First-principles data

Q: What does hybrid DFT (HSE06) give for BaScIO6 in P312?
A: The calculated energy band gap is 4.4 eV.

Task: estimate the DFT (r2SCAN) result for Y5PtAg4 in P4/mmm.
Answer: atomic volume 23 Å^3/atom

Q: What does r2SCAN+rVV10 give for CsAm2Cl8 in C2/m, no. 12?
A: The size of the spin moment per americium atom with spin-orbit interaction included is 5.33 μ_B and the total spin magnetic moment with spin-orbit coupling is 10.67 μB per formula unit.

Q: What does r2SCAN+rVV10 shifted to the HSE06 gap give for K2Ac2US6 in C2/m, no. 12?
A: The refractive index extrapolated to infinite wavelength is 2.00, the optical dielectric constant is 3.98, the index of refraction at 589 nm is 2.06, the static electronic birefringence is 0.142, the Δn at 589 nm is 0.166 and the V-number is 22.

Q: What does DFT (r2SCAN) give for Zr2V3Ge4 in Pnma, no. 62?
A: The total magnetic moment per atom is 0.1 μB per atom.

Task: estimate the r2SCAN+rVV10 result for Na2CeThTe4 in P2/m, no. 10.
Answer: cerium 5d density of states at the Fermi energy per eV per cerium atom 0.85, cerium 4f density of states at the Fermi energy per eV per cerium atom 1.94, thorium 6d density of states at the Fermi energy per eV per thorium atom 1.73, thorium 5f density of states at the Fermi energy per eV per thorium atom 0.32, tellurium 5s density of states at the Fermi energy per eV per tellurium atom 0.004 and tellurium 5p density of states at the Fermi energy per eV per tellurium atom 0.085

Q: What does DFT (r2SCAN) give for Zr2Co3Ga4 in Fmmm, no. 69?
A: The largest local spin moment inside an integration sphere is 1.11 μ_B.

Task: estimate the DFT (r2SCAN) result for YRu3Si7 in R-3c, no. 167.
Answer: mean Bader atomic volume of yttrium 13.8 Å³, mean Bader atomic volume of ruthenium 18.7 Å³ and mean Bader atomic volume of silicon 13.7 Å³

Q: What does DFT (r2SCAN) give for CaNi3Ge2 in P6/mmm, no. 191?
A: The calcium 3d density of states at the Fermi energy per eV per calcium atom is 0.44, the nickel 3d density of states at the Fermi energy per eV per nickel atom is 0.72, the germanium 4s density of states at the Fermi energy per eV per germanium atom is 0.053 and the germanium 4p density of states at the Fermi energy per eV per germanium atom is 0.41.

Q: What does DFT (r2SCAN) give for SrTiGe2O7 in C2, no. 5?
A: The magnitude of e²qQ/h at the Ti site is 33.1 MHz, the Ti NQR frequency ν_NQR (highest line) is 7.08 MHz, the electric field gradient V_zz at Ge is -7.79 ×10²¹ V/m², the electric field gradient asymmetry η at the germanium nucleus is 0.77, the magnitude of e²qQ/h at the Ge site is 36.9 MHz and the Ge NQR frequency ν_NQR (highest line) is 5.85 MHz.

Task: estimate the r2SCAN+U result for CsCeTa2O7 in P4/mmm, no. 123.
Answer: distance to the convex hull 15 meV per atom and ρ 7.19 g/cm3

Q: What does DFT (r2SCAN) give for LiCm2HO3 in Immm, no. 71?
A: The atomic volume is 11 Å^3/atom.

Q: What does r2SCAN+rVV10 shifted to the HSE06 gap give for USCl3 in Imma?
A: The calculated onset energy in excess of the band gap E_g is 0.29 eV, the photon energy hν at the 10 per micron onset of direct absorption is 2.91 eV, the 589 nm absorption coefficient due to k-conserving transitions is 0.00 per μm and the maximum theoretical PV efficiency for a 0.5-micrometer-thick absorber (direct absorption only) is 13.7 %.

Q: What does r2SCAN+rVV10 give for Hg2TcO4 in I-42m, no. 121?
A: The first-neighbor distance r(Tc–O) is 1.72 Å and the first-neighbor distance r(Hg–O) is 2.79 Å.

Q: What does DFT (r2SCAN) give for silver metaborate in C2/m, no. 12 (remark: elastically unstable)?
A: The ρ is 5.10 g/cm3.

Q: What does r2SCAN shifted to the HSE06 gap give for Y2MgRhO6 in R3, no. 146?
A: The refractive index extrapolated to infinite wavelength is 2.32, the optical dielectric constant is 5.37, the index of refraction at 589 nm is 2.09, the static electronic birefringence is 0.275, the Δn at 589 nm is 1.098 and the photon energy hν at the 1 per micron onset of direct absorption is 1.67 eV.